First-principles data

Calculations on an O atom (bonded to 3 In and 1 Zn; 2.89 Å from the defect) at interstitial H (charge +1; as a hydroxyl; nearest metals Zn at 2.3 Å, In at 2.5 Å, In at 2.6 Å, Ga at 2.8 Å and Zn at 3.0 Å) in InGaZnO4 (amorphous) with HSE06 on r2SCAN geometries (remark: such values missed their lab check; a learned potential made the glass) yield a ¹⁷O quadrupolar coupling constant C_Q of -1.81 MHz.